Simulation summary

| Compound | Case | Theory | Remark | Result |
|---|---|---|---|---|
| amorphous In-Zn oxide (In:Zn = 1:2) | Zn atom (bonded to 4 O; 3.43 Å from the defect) at interstitial H (charge -1; as a hydroxyl; nearest metals Zn at 2.3 Å, In at 2.4 Å, Zn at 2.5 Å, Zn at 2.6 Å and In at 3.1 Å) | LAK on r2SCAN geometries | such values missed their lab check; a learned potential made the glass; it may ionize in a larger cell; metals trap two of the electrons, and in HSE06 such forms are almost never as stable as charge +1; includes a lasting rearrangement of the glass; the sign means little, as η is near 1 | quadrupole coupling C_Q of ⁶⁷Zn -8.0 MHz |
| amorphous phase of In-Ga-Zn-O with 2:1:3 cation stoichiometry | Zn atom (bonded to 5 O; to 4 O without the defect; 2.49 Å from the defect) at interstitial H (charge -1; as a hydroxyl; nearest metals Zn at 2.5 Å, Zn at 2.5 Å, In at 2.7 Å, Ga at 2.7 Å and Zn at 3.2 Å) | HSE06 on r2SCAN geometries | such values missed their lab check; a learned potential made the glass; it may ionize in a larger cell; metals trap two of the electrons, and in HSE06 such forms are almost never as stable as charge +1; the sign means little, as η is near 1 | quadrupole coupling C_Q of ⁶⁷Zn 15.2 MHz |
| amorphous ternary oxide containing indium and zinc in a mole ratio of 1 to 3 | Zn atom (bonded to 4 O; 2.63 Å from the defect) at interstitial H (charge -1; as a hydroxyl; nearest metals In at 2.5 Å, Zn at 2.5 Å, Zn at 2.6 Å, Zn at 2.6 Å and Zn at 2.7 Å) | LAK on r2SCAN geometries | such values missed their lab check; a learned potential made the glass; it may ionize in a larger cell; metals trap two of the electrons, and in HSE06 such forms are almost never as stable as charge +1; includes a lasting rearrangement of the glass | quadrupole coupling C_Q of ⁶⁷Zn 23.4 MHz |
| amorphous ternary oxide containing gallium and zinc in a mole ratio of 1 to 5 | Zn atom (bonded to 4 O; 2.67 Å from the defect) at interstitial H (charge +1; as a hydroxyl; nearest metals Zn at 2.5 Å, Ga at 2.5 Å, Zn at 2.5 Å, Zn at 2.6 Å and Zn at 2.7 Å) | r²SCAN | such values missed their lab check; a learned potential made the glass | quadrupole coupling C_Q of ⁶⁷Zn 32.0 MHz; field-gradient asymmetry η 0.22 |
| amorphous ternary oxide containing gallium and zinc in a mole ratio of 1 to 1 | Zn atom (bonded to 4 O at 1.95 to 2.06 Å), defect-free quenched configuration #3 | r2SCAN with semicore states | such values missed their lab check; a learned potential made the glass | quadrupole coupling C_Q of ⁶⁷Zn 21.2 MHz |
| amorphous ternary oxide containing indium and zinc in a mole ratio of 1 to 5 | Zn atom (bonded to 4 O; 2.90 Å from the defect) at interstitial H (charge -1; as a hydroxyl; nearest metals Zn at 2.3 Å, Zn at 2.3 Å, Zn at 2.6 Å, In at 2.6 Å and In at 2.6 Å) | HSE06 on r2SCAN geometries | such values missed their lab check; a learned potential made the glass; metals trap two of the electrons, and in HSE06 such forms are almost never as stable as charge +1 | quadrupole coupling C_Q of ⁶⁷Zn -8.7 MHz |
| amorphous phase of In-Ga-Zn-O with 5:1:6 cation stoichiometry | Zn atom (bonded to 4 O; 3.57 Å from the defect) at interstitial H (charge -1; as H on metal; nearest metals Zn at 1.7 Å, Zn at 1.8 Å, Zn at 2.9 Å, Zn at 2.9 Å and In at 3.1 Å) | LAK on r2SCAN geometries | such values missed their lab check; a learned potential made the glass; usually not the lowest form at this charge | quadrupole coupling C_Q of ⁶⁷Zn 28.1 MHz |
| amorphous phase of In-Ga-Zn-O with 1:2:1 cation stoichiometry | Zn atom (bonded to 5 O; 3.85 Å from the defect) at interstitial H (charge +1; as a hydroxyl; nearest metals Ga at 2.4 Å, Ga at 2.5 Å, Zn at 2.9 Å, In at 3.1 Å and Ga at 3.2 Å) | r²SCAN | such values missed their lab check; a learned potential made the glass | quadrupole coupling C_Q of ⁶⁷Zn -13.1 MHz; field-gradient asymmetry η 0.69 |
| amorphous ternary oxide containing gallium and zinc in a mole ratio of 2 to 1 | Zn atom (bonded to 4 O at 1.89 to 2.03 Å), defect-free quenched configuration #5 | r2SCAN with semicore states | such values missed their lab check; a learned potential made the glass | quadrupole coupling C_Q of ⁶⁷Zn -22.8 MHz |
| reduced-density amorphous InGaZnO₄ (ρ = 4.75 g cm⁻³) | Zn atom (bonded to 4 O; 2.12 Å from the defect) at an O vacancy (charge +2; the missing O was bonded to 2 Ga and 2 Zn; nearest metals Ga at 1.7 Å, Zn at 2.1 Å, Ga at 2.5 Å, Zn at 2.7 Å and Ga at 3.1 Å) | LAK on r2SCAN geometries | such values missed their lab check; a learned potential made the glass; includes a lasting rearrangement of the glass | quadrupole coupling C_Q of ⁶⁷Zn -10.1 MHz |
| amorphous phase of In-Ga-Zn-O with 5:1:3 cation stoichiometry | Zn atom (bonded to 4 O at 1.90 to 2.01 Å), defect-free quenched configuration #5 | LAK on r2SCAN geometries | such values missed their lab check; a learned potential made the glass | quadrupole coupling C_Q of ⁶⁷Zn -16.5 MHz |
| amorphous Ga-Zn oxide (Ga:Zn = 1:2) | Zn atom (bonded to 3 O and 1 H; to 4 O without the defect; 1.91 Å from the defect) at an O vacancy holding one H (charge +1; as H on metal; the missing O was bonded to 2 Ga and 1 Zn; nearest metals Ga at 2.1 Å, Zn at 2.3 Å, Ga at 2.4 Å, Ga at 3.0 Å and Zn at 3.2 Å) | r²SCAN | such values missed their lab check; a learned potential made the glass; includes a lasting rearrangement of the glass; the sign means little, as η is near 1 | quadrupole coupling C_Q of ⁶⁷Zn -34.2 MHz; field-gradient asymmetry η 0.93 |
| amorphous phase of In-Ga-Zn-O with 3:2:1 cation stoichiometry | Zn atom (bonded to 4 O at 1.89 to 2.06 Å), defect-free quenched configuration #6 | LAK on r2SCAN geometries | such values missed their lab check; a learned potential made the glass | quadrupole coupling C_Q of ⁶⁷Zn -21.7 MHz |
| amorphous In-Ga-Zn oxide (In:Ga:Zn = 1:1:2) | Zn atom (bonded to 3 O; to 4 O without the defect; 2.25 Å from the defect) at an O vacancy with one H 3.7 Å away (charge -1; as H on metal; the missing O was bonded to 2 Ga and 1 Zn; the metals nearest to the vacant site are Zn at 1.4 Å, In at 1.9 Å, Zn at 2.3 Å, Ga at 3.0 Å and Zn at 3.3 Å) | HSE06 on r2SCAN geometries | such values missed their lab check; a learned potential made the glass; metals trap two of the electrons, and in HSE06 such forms are almost never as stable as charge +1 | quadrupole coupling C_Q of ⁶⁷Zn 46.7 MHz |
| amorphous In-Zn oxide (In:Zn = 2:1) | Zn atom (bonded to 4 O; 3.72 Å from the defect) at interstitial H (charge -1; as H on metal; nearest metals Zn at 2.0 Å, In at 2.0 Å, Zn at 2.0 Å, Zn at 2.3 Å and Zn at 3.1 Å) | HSE06 on r2SCAN geometries | such values missed their lab check; a learned potential made the glass; it may ionize in a larger cell; usually not the lowest form at this charge | quadrupole coupling C_Q of ⁶⁷Zn 21.0 MHz |
| amorphous phase of In-Ga-Zn-O with 1:4:1 cation stoichiometry | Zn atom (bonded to 5 O at 1.95 to 2.42 Å), defect-free quenched configuration #6 | r2SCAN with semicore states | such values missed their lab check; a learned potential made the glass | quadrupole coupling C_Q of ⁶⁷Zn 20.2 MHz |